clean copper (111) surface, reaction Ru(tmm)(CO)3 → Ru(tmm)(CO)2* + CO* (Ru(tmm)(CO)3 = tricarbonyl(trimethylenemethane)ruthenium) at a full inhibitor layer of 1,3-dimethylimidazol-2-ylidene (bound by IMe → C5H7N2* + ½ H2; 3.4 per nm²), supercell area of 1.48 nm² by r2SCAN+rVV10 (remark: not checked against measurements; an unconfirmed saddle) -> transition-state energy (relative to the separated reactants) 1.29 eV, activation barrier (from the adsorbed state) 1.77 eV, shift of the transition-state energy by the inhibitor (inhibited less uninhibited surface, each at its best site) 2.05 eV
amorphous SiO<sub>2</sub> with 4.1 OH per 100 Å² of surface, reaction [C5H9O2]* + HfCp(NMe2)3 → NMe2* + [C5H9O2]Hf(C5H5)(NMe2)2 (HfCp(NMe2)3 = (cyclopentadienyl)tris(dimethylamido)hafnium) at a full inhibitor layer of pivalic acid (bound by tBuCOOH + OH* → C5H9O2* + H2O; 2.8 per nm²), supercell area of 1.45 nm² by r2SCAN+rVV10 (remark: not checked against measurements; a spectator ligand has slipped on or left its metal; one patch of a glass that a learned potential made; the slab has a lower form) -> transition-state energy (relative to the separated reactants) 1.46 eV, activation barrier (from the adsorbed state) 2.35 eV
amorphous Al<sub>2</sub>O<sub>3</sub> with 7.2 OH per 100 Å² of surface, reaction [C5H7O2]* + Mo(MeCp)(CO)2(NO) → [C5H7O2]Mo(MeCp)(CO)(NO)* + CO (Mo(MeCp)(CO)2(NO) = dicarbonyl(methylcyclopentadienyl)(nitrosyl)molybdenum) at a full inhibitor layer of acetylacetone (enol) (bound by Hacac + OH* → C5H7O2* + H2O; 3.6 per nm²), supercell area of 1.11 nm² by r2SCAN+rVV10 (remark: not checked against measurements; an unconfirmed saddle; one patch of a glass that a learned potential made; the slab has a lower form) -> transition-state energy (relative to the separated reactants) 1.07 eV, activation barrier (from the adsorbed state) 1.71 eV
bare Ru(0001), reaction Hf(OiPr)4 → C12H27HfO4* + H* (by C-H scission; Hf(OiPr)4 = tetraisopropoxohafnium) at a full inhibitor layer of aniline (bound by aniline → C6H6N* + ½ H2; 1.9 per nm²), 1.57 nm² cell by rev-vdW-DF2//r2SCAN+rVV10 (remark: not checked against measurements; an unconfirmed saddle) -> transition-state energy (relative to the separated reactants) -0.66 eV, activation barrier (from the adsorbed state) 0.94 eV, shift of the transition-state energy by the inhibitor (inhibited less uninhibited surface, each at its best site) 1.39 eV
amorphous HfO<sub>2</sub> with 6.7 OH per 100 Å² of surface, reaction Ru(tmm)(CO)3 → Ru(tmm)(CO)2* + CO (Ru(tmm)(CO)3 = tricarbonyl(trimethylenemethane)ruthenium) at a full inhibitor layer of bis(dimethylamino)dimethylsilane (bound by SiMe2(NMe2)2 + H* → SiC4H12N* + C2H7N; 1.7 per nm²), less one molecule per cell,, supercell area of 1.19 nm² by HSE06-D3(BJ)//r2SCAN+rVV10 (remark: not checked against measurements; a spectator ligand has slipped on or left its metal; one patch of a glass that a learned potential made) -> transition-state energy (relative to the separated reactants) 0.70 eV, activation barrier (from the adsorbed state) 1.76 eV, shift of the transition-state energy by the inhibitor (inhibited less uninhibited surface, each at its best site) -0.01 eV
clean tungsten (110) surface, reaction [C2H3O2]* + Hf(NEtMe)4 → NEtMe* + [C2H3O2]Hf(NEtMe)3* (Hf(NEtMe)4 = tetrakis(ethylmethylamido)hafnium) at a full inhibitor layer of acetic acid (bound by AcOH → C2H3O2* + ½ H2; 7.4 per nm²), supercell area of 1.48 nm² by rev-vdW-DF2//r2SCAN+rVV10 (remark: not checked against measurements; a surface atom is drawn up, over an unknown barrier; from a constrained structure, not a true saddle) -> transition-state energy (relative to the separated reactants) 7.79 eV, activation barrier (from the adsorbed state) 8.36 eV
amorphous TiO2 with 4.1 OH per nm², reaction [C5H6N]* + Ru(tmm)(CO)3 → [C5H6N]Ru(tmm)(CO)2* + CO (Ru(tmm)(CO)3 = tricarbonyl(trimethylenemethane)ruthenium) at a full inhibitor layer of pyridine (bound by pyridine + H* → C5H6N*; 1.4 per nm²), 1.46 nm² cell by r2SCAN+rVV10 (remark: not checked against measurements; from a constrained structure, not a true saddle; one patch of a glass that a learned potential made; the reference layer relaxed to a lower form) -> transition-state energy (relative to the separated reactants) 1.75 eV, activation barrier (from the adsorbed state) 2.49 eV
clean molybdenum (110) surface, reaction C4H10O3P* + H2O → BuPO3H2 + OH* at a full inhibitor layer of butylphosphonic acid (bound by BuPO3H2 → PC4H10O3* + ½ H2; 5.9 per nm²), supercell area of 1.54 nm² by optB88-vdW//r2SCAN+rVV10 (remark: r2SCAN+rVV10 missed its lab check on layers' densities and losses; a higher saddle may lie on the way) -> transition-state energy (relative to the separated reactants) 0.65 eV
hydrogen-terminated 4H-SiC(0001) surface with one H bonded to each topmost Si, reaction Si-H* + MoOCl4 → Si-(MoOCl4·H)*, supercell area of 0.98 nm² by optB88-vdW//r2SCAN+rVV10 (remark: r2SCAN+rVV10 missed its lab check on barriers; on the hexagonally stacked one of this polytype's two terraces) -> transition-state energy (relative to the separated reactants) 1.06 eV
bare TiN(100), reaction Mo(cht)(CO)3 → C10H7MoO3* + H* (by C-H scission, on the surface's metal atoms; Mo(cht)(CO)3 = tricarbonyl(cycloheptatriene)molybdenum) at a full inhibitor layer of butylphosphonic acid (bound by BuPO3H2 → PC4H10O3* + ½ H2; 5.6 per nm²), 1.78 nm² cell by r2SCAN+rVV10 (remark: not checked against measurements; a surface atom is drawn up, over an unknown barrier; from a constrained structure, not a true saddle; its electronic state is in doubt) -> transition-state energy (relative to the separated reactants) 9.35 eV, activation barrier (from the adsorbed state) 9.79 eV, shift of the transition-state energy by the inhibitor (inhibited less uninhibited surface, each at its best site) 10.07 eV
a-Si<sub>3</sub>N<sub>4</sub> with 4.3 NH<sub>2</sub>/nm² and 4.3 NH/nm², reaction N-H* + HfCp2Cl2 → N-Hf(C5H5)2Cl* + HCl (HfCp2Cl2 = dichlorobis(cyclopentadienyl)hafnium) at a full inhibitor layer of acetic acid (bound by AcOH + NH2* → C2H3O2* + NH3; 4.3 per nm²), supercell area of 1.16 nm² by HSE06-D3(BJ)//r2SCAN+rVV10 (remark: not checked against measurements; a higher saddle may lie on the way; a spectator ligand has slipped on or left its metal; its edge-sharing tetrahedra may be unusually reactive; one patch of a glass that a learned potential made; the slab has a lower form) -> transition-state energy (relative to the separated reactants) 2.86 eV, activation barrier (from the adsorbed state) 3.82 eV, shift of the transition-state energy by the inhibitor (inhibited less uninhibited surface, each at its best site) 3.06 eV
borophosphosilicate glass with three B and two P to 14 Si (modelled as Si28B6P4O75), reaction B-O + NH3 → B-NH2 + H-O of one molecule with one B-O bond, at one 1.38 Å bond picked for a low transition state, with the attacked B bonded to 3 O, and the leaving O to 1 B and 1 P at an angle of 140° to the bond by rev-vdW-DF2 on r2SCAN+rVV10 geometries (remark: barely checked against measurements; the glass is a bond-switching model; other bonds change too; probably about 0.2 eV too low, to judge by coupled cluster on molecules) -> transition-state energy (relative to the free gas and the empty glass) 0.10 eV, activation barrier (from the molecule's lowest state beside the bond) 1.03 eV